Computed values

According to GGA-PBE, intermetallic Sc2GaBi3 [P-6m2, hexagonal] (-2.25% biaxial strain in the (11-20) plane, other dimensions held) has an average nearest-neighbour interatomic distance of 2.946 angstrom, a distance from bismuth to the closest atom in its first coordination shell of 2.961 angstrom and a first-shell Bi bond distance (max.) of 3.156 angstrom.
According to r²SCAN, L10-ordered GaMn has a DOS near E_F (about ±0.2 eV) of 0.492 states/eV per atom, an avg. Fermi velocity v_F of 5.204 10⁵ m/s, a spin polarization around the Fermi energy of -22.13 % and a highest spin moment of any atom of 2.981 μB.
According to EAM (force field), intermetallic TiTa [Cmmm, orthorhombic] has a lowest ω_opt(Γ) (< 0 if imaginary) of 73.65 cm^-1.
At the LDA level, ordered Mg0.125Hg0.375Zn0.5S [Pm, monoclinic] shows a directionally averaged hole effective mass (harmonic mean) of 0.278 m₀.
At the GGA-PBEsol level, ordered In0.5Al0.5P0.5As0.5 [Pmm2, orthorhombic] (remark: without LO-TO splitting) shows a top zone-centre optical mode of 399 cm^-1.
According to GGA-PBEsol, Ti2CdC2 [P4mm] (at 10 GPa) has an a-axis length of 3.892 angstrom, a lattice parameter c of 4.847 angstrom, a ρ_calc of 5.251 g/cm³, an average nearest-neighbour interatomic distance of 2.056 angstrom and an average C-site bond length (first coordination sphere) of 2.052 angstrom.
At the LDA level, HfTe2 (hafnium telluride) [P-3m1, trigonal] (on the lattice of PdTe2) shows a DOS near E_F (about ±0.2 eV) of 0.431 states/eV per atom and an avg. Fermi velocity v_F of 5.164 10⁵ m/s.
According to GGA-PBE, ordered Mg0.5Zn0.5O [P3m1, trigonal] (+1% biaxial strain in the (0001) plane) (remark: without LO-TO splitting) has a top zone-centre optical mode of 508 cm^-1.
According to mBJ, Pb3HfZr2O9 (lead hafnium zirconium oxide) [Cmmm, orthorhombic] (on the lattice of Pb3HfTi2O9) has a calculated smallest direct gap of 3.502 eV.
At the GLLB-SC level, SnCs2I6 double perovskite shows a calculated smallest direct gap of 1.001 eV.
At the r²SCAN level, YAl3N4 [P3m1] (remark: doubtful: it includes the strain energy of another functional's geometry) shows a formation energy of -1.44 eV atom⁻¹.
According to GGA-PBEsol, ordered Sc0.5Al0.5N [R-3m, rhombohedral] has a G_Hill of 160.1 GPa, a Hill-averaged Young's modulus of 390.9 GPa, a single-crystal elastic constant C11 of 474.6 GPa, a single-crystal elastic constant C12 of 127.6 GPa and a single-crystal elastic constant C13 of 95.21 GPa.
At the HSE06@PBE level, TlBiBr4 (thallium bismuth bromide) [Cmmm, orthorhombic] shows a calculated smallest direct gap of 1.838 eV.
According to GGA-PBE, MgHf2O5 (magnesium hafnium oxide) [Cmcm, orthorhombic] has a calculated electronic band gap of 5.04 eV.
According to r²SCAN, LiNbBr3 (lithium niobium bromide) [P63/mmc, hexagonal] has an atomic volume of 33.0 Å³ per atom.
According to GGA-PBEsol, Ba2SrTi3O9 (barium strontium titanium oxide) [P4/mmm, tetragonal] (-4.5% uniaxial strain along [100]) has an atomic volume of 12.0 Å³ per atom.
At the r²SCAN level, ThPt2Ge2 [P4/nmm] (-1% biaxial strain in the (001) plane) shows a DOS near E_F (about ±0.2 eV) of 0.361 states/eV per atom and a mean in-plane stress σ_∥ (positive = tensile) of -1.475 GPa.
According to PET-MAD-S 1.6 (machine-learned potential), intermetallic GaBi [R-3m, rhombohedral] has a formation energy of 0.29 eV atom⁻¹.
At the GGA-PBEsol level, an ultrathin sheet of VSe2 (vanadium selenide) (+1.6% biaxial strain in its plane) (remark: not the ground state) shows a work function Φ of 5.07 eV.
At the HSE06@PBE level, KH2PO3S [Cm, monoclinic] shows a calculated electronic band gap of 5.98 eV.
According to MACE-MPA-0 (machine-learned potential), TiZrHfSiO8 [I-4m2, tetragonal] (-1% biaxial strain in the (110) plane) has a strain energy per atom of 2.107 meV atom⁻¹ and a mean in-plane stress σ_∥ (positive = tensile) of -2.855 GPa.
According to MACE-MPA-0 (machine-learned potential), TaSnS4 [Cmmm] (remark: without LO-TO splitting) has a top zone-centre optical mode of 351 cm^-1.
At the SevenNet-0+D3(BJ) (machine-learned potential) level, Si4N4SO [Cm, monoclinic] shows a K_0 of 118 GPa.
According to GLLB-SC, Ge3Si3N8 [Pm] (+3% uniaxial strain along [100]) has a calculated electronic band gap of 4.70 eV.
At the MACE-MPA-0+D3(BJ) (machine-learned potential) level, ordered ScTa0.5Nb0.5O4 [I-4, tetragonal] (-1% biaxial strain in the (001) plane) shows a strain energy per atom of 3.142 meV atom⁻¹ and a mean in-plane stress σ_∥ (positive = tensile) of -4.665 GPa.
According to GGA-PBEsol, GeSiAs2O [Cc] (-2.4% biaxial strain in the (100) plane) has a calculated electronic band gap of 0.55 eV.
At the HSE level, MgAg2SiS4 [P1] (remark: doubtful: it includes the strain energy of another functional's geometry) shows a total-energy difference E − E(ordered I-4) of 27.67 meV atom⁻¹.
At the HSE03 level, an ultrathin sheet of ordered CdS0.5Se0.5 (remark: doubtful) shows an ionization potential of 5.21 eV.
At the LDA level, Li2PbO2 (lithium lead oxide) [P212121, orthorhombic] shows a calculated electronic band gap of 1.93 eV.
At the AM05 level, CaTiMoO6 (calcium titanium molybdenum oxide) [P312, trigonal] (remark: doubtful) shows a directionally averaged hole effective mass (harmonic mean) of 1.882 m₀.
According to revPBE+D3(BJ), AlB5N6 [R32, rhombohedral] (+2% biaxial strain in the (0001) plane) has a directionally averaged hole effective mass (harmonic mean) of 1.019 m₀.
According to GGA-PBEsol, HfGeSi2O8 [P3m1, trigonal] has an atomic volume of 20.8 Å³ per atom.